With r²SCAN, we obtain for LaCuSi (Immm) a mean Bader charge (La) of 1.52 e, a mean Bader charge (Cu) of -0.60 e and a mean Bader charge (Si) of -0.93 e.
Calculations on Ba2BiMnS5 (Cmc2_1) with r2SCAN+rVV10 yield a shear modulus of 20.8 GPa, a Young's modulus of 54.1 GPa, a Poisson ratio of 0.30, a density of 4.88 g/cm³, a hydrostatic bulk modulus of 43.8 GPa and a universal anisotropy index of 1.2.
Calculations on Sr2Pd4AgGe3 (P-4m2) with r²SCAN yield a resistivity times mean free path along worst axis of 27.2 ×10⁻¹⁶ Ω m².
With r²SCAN, we obtain for PuMnBe2H8 (P-31m) a sizes of spin moments (with spin-orbit coupling, Pu) of 4.22 μB.
With r2SCAN+rVV10 shifted to the HSE06 gap, we obtain for NpO2Br (P2_1/m) a refractive index at 589 nm (at 24° from a) of 2.37, a refractive index at 589 nm (at 35° from c) of 2.44 and a refractive index at 589 nm (along b) of 2.62.
Calculations on Y3ZrCo8 (R3m) with r²SCAN yield a mean Bader charge (Y) of 1.45 e, a mean Bader charge (Zr) of 1.36 e and a mean Bader charge (Co) of -0.71 e.
With r²SCAN, we obtain for La2PdPt6B (R-3m) a states at the Fermi level per eV per atom of its element (La 5d) of 0.37, a states at the Fermi level per eV per atom of its element (La 4f) of 0.049, a states at the Fermi level per eV per atom of its element (Pd 4d) of 1.00, a states at the Fermi level per eV per atom of its element (Pt 5d) of 0.58 and a states at the Fermi level per eV per atom of its element (B 2p) of 0.49.
Calculations on YCoZn (C2/m) with r²SCAN yield a nearest neighbours (Co–Co) of 2.31 Å, a nearest neighbours (Co–Zn) of 2.52 Å and a nearest neighbours (Y–Co) of 2.91 Å.
Calculations on TaNiAu (Imm2) with r²SCAN yield a nearest neighbours (Ta–Ni) of 2.67 Å and a nearest neighbours (Ta–Au) of 2.68 Å.
With r2SCAN+rVV10, we obtain for LaAu3Te3 (R-3) a states at the Fermi level per eV per atom of its element (La 5d) of 0.007, a states at the Fermi level per eV per atom of its element (La 4f) of 0.010, a states at the Fermi level per eV per atom of its element (Au 5d) of 0.011, a states at the Fermi level per eV per atom of its element (Te 5s) of 0.002 and a states at the Fermi level per eV per atom of its element (Te 5p) of 0.028.
Calculations on La2Pd3Si5 (Ibam) with r²SCAN yield an electrons per atom (filled shells, La 5d) of 2.3, a band centre from the Fermi level (filled shells, La 5d) of -2.94 eV, an electrons per atom (filled shells, La 4f) of 0.2, a band centre from the Fermi level (filled shells, La 4f) of -2.13 eV, an electrons per atom (filled shells, Pd 4d) of 9.2 and a band centre from the Fermi level (filled shells, Pd 4d) of -4.25 eV.
With r2SCAN+rVV10, we obtain for Cs2TlBaBr6 (P2_1/c) a mean Bader charge (Cs) of 0.85 e, a mean Bader charge (Tl) of 0.91 e, a mean Bader charge (Ba) of 1.54 e and a mean Bader charge (Br) of -0.69 e.
With r²SCAN, we obtain for NbCoGe (Pnma) a nearest neighbours (Co–Ge) of 2.34 Å and a nearest neighbours (Nb–Ge) of 2.66 Å.
Calculations on MgFePd4Ga2 (P4/mmm) with r²SCAN yield a shear modulus of 28.4 GPa, a Young's modulus of 80.3 GPa, a Poisson ratio of 0.41, a density of 9.22 g/cm³, a hydrostatic bulk modulus of 149 GPa and a universal anisotropy index of 12.
With r2SCAN+U, we obtain for NiSb2O6 (P4_2/mnm) a field gradient Vzz (Ni) of -1.65 ×10²¹ V/m², a field gradient's asymmetry (Ni) of 0.04, a quadrupole coupling size (Ni) of 6.46 MHz, a highest NQR line (Ni) of 3.23 MHz, a field gradient Vzz (Sb) of -4.50 ×10²¹ V/m² and a field gradient's asymmetry (Sb) of 0.20.
With r2SCAN+rVV10, we obtain for MgCdSe2 (Cm) an elastic constant (C11) of 75.0 GPa, an elastic constant (C12) of 39.4 GPa, an elastic constant (C13) of 42.0 GPa, an elastic constant (C22) of 73.8 GPa, an elastic constant (C23) of 43.1 GPa and an elastic constant (C33) of 70.5 GPa.